First-principles data

hydroxylated ($\bar{1}$11) surface of monoclinic HfO$_{2}$ with 2.3 terminal and 2.3 bridging OH groups per nm², O atom (bonded to C and Ti) of intact adsorbed Ti(OMe)4, coverage 0.76 × 10¹⁴ cm⁻² by HSE06 ΔSCF on r²SCAN+rVV10 geometries (remark: its lab check passed, but had no case like this; a bond of the surface opens) -> core-level O 1s binding energy (from the vacuum level of the adsorbate-free surface, calibrated to one measured line) 537.49 eV, core-level O 1s binding-energy shift (relative to the substrate's own line) 2.29 eV
(101) face of alpha-cristobalite SiO$_{2}$ with 2.4 O-bound trimethylsilyl groups and 2.4 OH groups per square nanometre, O atom (in a molecule with no bond to the surface; bonded to H and O; donating an H bond to O; one of 2 alike) of intact adsorbed H2O2, coverage 0.61 × 10¹⁴ cm⁻² by PBEsol ΔSCF on r²SCAN+rVV10 geometries (remark: its lab check passed, but had no case like this; one of several forms of this termination; at best metastable, as a reacted form is lower; less sure, as electrons probably drifted into a level that the hole pulls down) -> core-level O 1s binding energy (from the vacuum level of the adsorbate-free surface, calibrated to one measured line) 538.41 eV, core-level O 1s binding-energy shift (relative to the substrate's own line) 1.19 eV